{"formula": "a-InGaZnO4 model prepared by cooling at 3 K/ps", "case": "In atom (with a share of the trapped electrons; neighbours O at 2.10, 2.25, 2.42 and 2.45 Å; nearest metal Ga at 2.66 Å; 3.48 Å from the defect) at interstitial H (charge -1; as a hydroxyl; nearest metals Ga at 2.4 Å, Zn at 2.5 Å, Zn at 2.9 Å, Zn at 2.9 Å and Ga at 3.1 Å)", "xc": "r²SCAN", "remark": "such values missed their lab check, which had only other elements; a learned potential made the glass; metals trap two of the electrons, and in HSE06 such forms are almost never as stable as charge +1", "quadrupole coupling C_Q of ¹¹⁵In [MHz]": -349, "field-gradient asymmetry η": 0.74}